Simulation summary

| Formula | System | Theory | Remark | Transition-state energy relative to that on the clean surface, both referenced to the gas phase [eV] |
|---|---|---|---|---|
| reaction AlH3(N(CH3)3)* → AlH2(N(CH3)3)* + H* on Al-terminated θ-CuAl2(001) precovered with 2.2 hfac per nm² | 1.83 nm² cell, hfac: hexafluoroacetylacetonate | RPBE//rev-vdW-DF2 | the layer has a lower arrangement that the search missed; counts from the reactant's rearranged layer; the top may be too high, as its layer is in a higher form than the reactant's; the search may have missed a lower arrangement of the layer; the clean surface's cell may differ in width | 0.44 |
| the reaction AlH3(N(CH3)3)* → AlH2(N(CH3)3)* + H* on Al/Ni-terminated NiAl(110) precovered with 2.4 dmap per nm² | 1.64 nm² cell, dmap: 1-dimethylamino-2-propoxide | RPBE//rev-vdW-DF2 | the layer has a lower arrangement that the search missed; the clean surface's cell may differ in width | 0.04 |
| reaction Rh(C2H4)2(Cp)* → Rh(cyclo[CCHCHCHCH])(C2H4)2* + H* on Rh(211) precovered with 11.2 H per nm² | simulation cell of 1.78 nm² in the surface plane | optB88-vdW//rev-vdW-DF2 | the same calculation in rev-vdW-DF2 missed its lab check on clean surfaces' barriers; the clean surface was searched harder than the layer; the clean surface's value is doubtful | 1.06 |
| Si<sub>2</sub>Cl<sub>6</sub>(ads) → SiCl<sub>2</sub>SiCl<sub>3</sub>(ads) + Cl(ads) on NbSi<sub>2</sub>(10-12) (Si termination, Br precoverage 5.2 nm⁻²) | simulation cell of 1.53 nm² in the surface plane | optB88-vdW//rev-vdW-DF2 | the same calculation in rev-vdW-DF2 missed its lab check on clean surfaces' barriers; DFT didn't follow the whole path; it binds differently on the clean surface | 0.56 |
| HI* → H* + I* on mixed Co/Si-terminated CoSi(100), I-precovered at 6.0 per nm² | simulation cell of 1.17 nm² in the surface plane | rev-vdW-DF2 | this method missed its lab check on clean surfaces' barriers; it binds differently on the clean surface; the clean surface's value is doubtful | 1.04 |
| TaCl<sub>5</sub>(ads) → TaCl<sub>4</sub>(ads) + Cl(ads) on TaSi<sub>2</sub>(10-12) (Si termination, H precoverage 13.8 nm⁻²) | simulation cell of 1.53 nm² in the surface plane | r²SCAN+rVV10//rev-vdW-DF2 | the same calculation in rev-vdW-DF2 missed its lab check on clean surfaces' barriers; the surface itself rearranges; it binds differently on the clean surface | 1.59 |
| bond scission in RuH<sub>2</sub>(PF<sub>3</sub>)<sub>4</sub>* to give RuH<sub>2</sub>(PF<sub>3</sub>)<sub>3</sub>* and PF<sub>3</sub>* on Al-terminated RuAl(100) with a pre-existing H adlayer of 13.6 atoms per nm² | simulation cell of 1.61 nm² in the surface plane | r²SCAN+rVV10//rev-vdW-DF2 | the same calculation in rev-vdW-DF2 missed its lab check on clean surfaces' barriers; only an estimate, as no saddle converged; the clean surface's value is doubtful | -0.46 |
| CH<sub>3</sub>CH(CH<sub>3</sub>)OH* → CH<sub>3</sub>C(CH<sub>3</sub>)OH* + H* on Cp-precovered Ir(111) (1.9 Cp/nm²) | simulation cell of 1.61 nm² in the surface plane | optB88-vdW//rev-vdW-DF2 | the same calculation in rev-vdW-DF2 missed its lab check on clean surfaces' barriers; the layer has a lower arrangement that the search missed; it binds differently on the clean surface; the clean surface's cell may differ in width | 0.14 |